Simulation summary

Task: estimate the r2SCAN result for monoclinic CdAl4P4S [Cm, No. 8].
Answer: volume per atom 21.3 Å3/atom

Task: estimate the vdW-DF2 result for a (11-20) slab of KCuCl2 (about 10 Å thick (on the ordered crystal's own axes)).
Answer: conduction band minimum below the vacuum level 2.83 eV

Task: estimate the r2SCAN result for a cubic YbHg(110) slab [Pm-3m, No. 221] (7.8 Å film).
Answer: vacuum work function 3.28 eV

Task: estimate the r2SCAN+D3(BJ)-ATM result for a monoclinic Mg2ZnN2(100) slab [C2/m, No. 12] (4.6 Å film).
Answer: surface energy γ 1.82 J m-2